First-principles data

According to ωB97M-V//r2SCAN+rVV10, benzaldehyde adsorbed on hydroxylated monoclinic ZrO2(-111), with 4.5 bridging OH per nm² (adsorbed without dissociation, 0.75/nm²) (remark: not checked against measurements; a bond of the surface opens) has an Ead (negative values indicate attraction to the surface) of -1.52 eV. At the ωB97M-V//r2SCAN+rVV10 level, H₂S adsorbed on single-layer MoS₂ without a substrate (adsorbed without dissociation, 0.72/nm²) (remark: not checked against measurements) shows an Ead (negative values indicate attraction to the surface) of -0.19 eV. At the ωB97M-V//r2SCAN+rVV10 level, adsorption structure of BCl₃ on bare, non-hydroxylated m-HfO₂(001) (adsorbed without dissociation, 0.95/nm²) (remark: not checked against measurements; the surface is metastable, as it has a lower form; at best metastable, as a reacted form is lower in r2SCAN+rVV10; a bond of the surface opens) shows an Ead (negative values indicate attraction to the surface) of -3.11 eV. According to HSE06-D3//r2SCAN+rVV10, α-quartz SiO₂(0001) (9.7 geminal silanols per nm²) with adsorbed CH₂F₂ (adsorbed without dissociation, 0.70/nm²) (remark: the same calculation in r2SCAN+rVV10 missed its lab check) has an Ead (negative values indicate attraction to the surface) of -0.20 eV. At the vdW-DF2 level, H₂Se on Ru(0001) precovered with 0.25 ML O in hcp sites, (2×2) cell (adsorbed without dissociation, 0.99/nm²) (remark: not checked against measurements; at best metastable, as a reacted form is lower in r2SCAN+rVV10) shows an Ead (negative values indicate attraction to the surface) of -0.92 eV. At the rev-vdW-DF2 level, WF₅* on Si-terminated t-WSi₂(112) (remark: this method missed its lab check; some starts fell apart, so it may be short-lived) shows an adsorption energy, with more negative values meaning stronger binding of -2.44 eV and a reaction energy of formation from solid tungsten, gaseous HF and gaseous H₂ of -3.24 eV. At the rev-vdW-DF2 level, tBuNH2 adsorbed on bare NiAl(110) (adsorbed without dissociation, 1.08/nm²) (remark: the same calculation in r2SCAN+rVV10 missed its lab check) shows an Ead (negative values indicate attraction to the surface) of -1.12 eV. According to rev-vdW-DF2, N₂O adsorbed on the Ni(111) surface (remark: this method missed its lab check) has an adsorption energy, with more negative values meaning stronger binding of -0.61 eV and a formation energy w.r.t. NH₃(g) + H₂O(g) + H₂(g) of 3.78 eV. At the r2SCAN+rVV10 level, hexafluoroacetylacetone (enol) adsorbed on fluorinated wurtzite ZnO(10-10), with 11.9 F per nm² (adsorbed without dissociation, 0.75/nm²) (remark: not checked against measurements; the surface is metastable, as it has a lower form; at best metastable, as a reacted form is lower in r2SCAN+rVV10; a bond of the surface opens) shows an Ead (negative values indicate attraction to the surface) of -1.01 eV. At the ωB97M-V//r2SCAN+rVV10 level, iPrOH adsorbed on Si0.5Ge0.5(100)-(2×1), with one Cl on each dimer atom (adsorbed without dissociation, 0.82/nm²) (remark: not checked against measurements; one random arrangement of the alloy) shows an Ead (negative values indicate attraction to the surface) of -0.38 eV. At the optB88-vdW//rev-vdW-DF2 level, MoBr₄ bound to the (001) face of β-Mo₂N terminated by both molybdenum and nitrogen (remark: the same calculation in rev-vdW-DF2 missed its lab check) shows an adsorption energy, with more negative values meaning stronger binding of -6.20 eV and a reaction energy of formation from solid molybdenum, gaseous HBr and gaseous H₂ of -7.37 eV. According to HSE06-D3//r2SCAN+rVV10, C2H6 adsorbed on bare Si(100), with buckled dimers (p(2×2)) (coverage 0.85 per nm², intact) (remark: the same calculation in r2SCAN+rVV10 missed its lab check) has an Ead (negative values indicate attraction to the surface) of -0.36 eV. According to r2SCAN+rVV10, MeSH adsorbed on hydroxylated α-Al2O3(0001), with 15.3 bridging OH per nm² (adsorbed without dissociation, 0.73/nm²) (remark: not checked against measurements) has an Ead (negative values indicate attraction to the surface) of -0.49 eV. At the ωB97M-V//r2SCAN+rVV10 level, AsH₃ on unpassivated Cu₂O(111) (adsorbed without dissociation, 0.81/nm²) (remark: not checked against measurements; distant slab atoms move, so it may depend on the cell's size; the surface is metastable, as it has a lower form) shows an Ead (negative values indicate attraction to the surface) of -1.40 eV. At the rev-vdW-DF2//r2SCAN+rVV10 level, SiCl₄ on clean tetragonal SrTiO₃(001) with an outermost TiO₂ layer (adsorbed without dissociation, 0.83/nm²) (remark: not checked against measurements; the real surface's reconstruction is left out; at best metastable, as a reacted form is lower in r2SCAN+rVV10) shows an Ead (negative values indicate attraction to the surface) of -1.85 eV. According to r2SCAN+rVV10, CH₄(ads) on a-InGaZnO₄, OH site density 6.9 /nm² (adsorbed without dissociation, 0.86/nm²) (remark: not checked against measurements; one small patch, and a learned potential made the glass; the surface is metastable, as it has a lower form) has an Ead (negative values indicate attraction to the surface) of -0.27 eV. According to optB88-vdW//rev-vdW-DF2, Cl adatom on Rh(111) precovered with 11.9 Zn atoms per nm² (1.01 nm² surface supercell) (remark: the same calculation in rev-vdW-DF2 missed its lab check on clean surfaces; the surface itself rearranges; the layer rearranges into a higher form than its reference, and a lower one may exist) has an adsorption energy, with more negative values meaning stronger binding of -3.67 eV and a change in adsorbate binding energy from the clean surface (positive = weakened, negative = strengthened) of -0.15 eV. According to vdW-DF2, H₂S on an otherwise clean Mo(110) surface (adsorbed without dissociation, 0.89/nm²) (remark: the same calculation in r2SCAN+rVV10 missed its lab check; at best metastable, as a reacted form is lower in r2SCAN+rVV10) has an Ead (negative values indicate attraction to the surface) of -0.63 eV. According to rev-vdW-DF2, HCHO adsorbed on CoAl(110) exposing both Al and Co atoms (remark: this method missed its lab check) has an adsorption energy, with more negative values meaning stronger binding of -1.74 eV and a formation energy w.r.t. CH₄(g) + H₂O(g) + H₂(g) of 0.60 eV. At the ωB97M-V//r2SCAN+rVV10 level, TiCl4 adsorbed on fluorinated hexagonal La2O3(0001), with 15.0 F per nm² (coverage 0.83 per nm², intact) (remark: not checked against measurements; one of several forms of this termination; the surface is metastable, as it has a lower form) shows an Ead (negative values indicate attraction to the surface) of -0.99 eV. At the optB88-vdW//rev-vdW-DF2 level, TaBr3 adsorbed on Al-terminated Al3Ta(110) (remark: the same calculation in rev-vdW-DF2 missed its lab check) shows an adsorption energy, with more negative values meaning stronger binding of -4.16 eV and a reaction energy of formation from solid tantalum, gaseous HBr and gaseous H₂ of -4.30 eV. According to r2SCAN+rVV10//rev-vdW-DF2, Ru(CO)4 adsorbed on Ru/Si-terminated CsCl-type RuSi(110) precovered with 10.3 H per nm² (0.97 nm² surface supercell) (remark: the same calculation in rev-vdW-DF2 missed its lab check on clean surfaces; the layer rearranges into a higher form than its reference, and a lower one may exist; it may split as it lands) has an adsorption energy, with more negative values meaning stronger binding of -3.45 eV and a change in adsorbate binding energy from the clean surface (positive = weakened, negative = strengthened) of 0.24 eV. According to RPBE//rev-vdW-DF2, SiH2F2 adsorbed on Si-terminated ZrSi2(021) (axes c < a < b) (remark: the same calculation in rev-vdW-DF2 missed its lab check) has an adsorption energy, with more negative values meaning stronger binding of 0.16 eV and a formation energy w.r.t. HF(g) + SiH₄(g) + H₂(g) of -2.06 eV. According to RPBE//rev-vdW-DF2, Al(hfac)I2 adsorbed on Al-terminated θ-CuAl2(001) (hfac: hexafluoroacetylacetonate) (remark: the same calculation in rev-vdW-DF2 missed its lab check; an adsorbate has partly split; some starts fell apart, so it may be short-lived) has an adsorption energy, with more negative values meaning stronger binding of -1.04 eV and a formation energy (against Al(s), HI(g), H2O(g), CH4(g), HF(g) and H2(g)) of 6.94 eV. According to r2SCAN+rVV10, Ge(NMe2)4 adsorbed on bare Cu(111) (coverage 1.14 per nm², intact) (remark: this method missed its lab check) has an Ead (negative values indicate attraction to the surface) of -1.19 eV. According to vdW-DF2, HfF4 adsorbed on Co(0001), with a full layer of H in fcc hollows (coverage 1.19 per nm², intact) (remark: not checked against measurements) has an Ead (negative values indicate attraction to the surface) of -0.31 eV. At the r2SCAN+rVV10//rev-vdW-DF2 level, SiCl₂F₂ adsorbed on the Si-terminated TaSi₂(101̄2) surface (remark: the same calculation in rev-vdW-DF2 missed its lab check) shows an adsorption energy, with more negative values meaning stronger binding of -0.35 eV and a ΔE_form (ref. HF(g), SiH₄(g), HCl(g), H₂(g)) of -4.77 eV. According to ωB97M-V//r2SCAN+rVV10, HCl on Ge(100)-(2×1) where every dimer carries one SH on one atom and one H on the other, the SH always on the same side of the row (adsorbed without dissociation, 0.78/nm²) (remark: not checked against measurements) has an Ead (negative values indicate attraction to the surface) of -0.25 eV. According to optB88-vdW//rev-vdW-DF2, the cyclo[CH₂CH₂CH₂CH₂CH₂CH₂] surface species on iridium (111) (remark: the same calculation in rev-vdW-DF2 missed its lab check) has an adsorption energy, with more negative values meaning stronger binding of -0.79 eV and a formation energy ΔEf with respect to gaseous CH₄ and H₂ of 3.03 eV. According to optB88-vdW//rev-vdW-DF2, chd adsorbed on Si-terminated Mo5Si3(110) (chd: 1,3-cyclohexadiene) (remark: the same calculation in rev-vdW-DF2 missed its lab check) has an adsorption energy, with more negative values meaning stronger binding of -1.77 eV and a formation energy ΔEf with respect to gaseous CH₄ and H₂ of 4.73 eV. At the r2SCAN+rVV10//rev-vdW-DF2 level, SiCl₂ adsorbed on the Si-terminated NbSi₂(101̄2) surface (remark: the same calculation in rev-vdW-DF2 missed its lab check) shows an adsorption energy, with more negative values meaning stronger binding of -2.34 eV and a formation energy w.r.t. HCl(g) + SiH₄(g) + H₂(g) of -2.26 eV. According to r2SCAN+rVV10, MoO₂Cl₂ on p(2×1)-O/W(110), 0.5 ML O in threefold hollows (adsorbed without dissociation, 0.88/nm²) (remark: not checked against measurements; partly dissociated, with a bond stretched by over 18%; at best metastable, as a reacted form is lower in r2SCAN+rVV10) has an Ead (negative values indicate attraction to the surface) of -2.41 eV.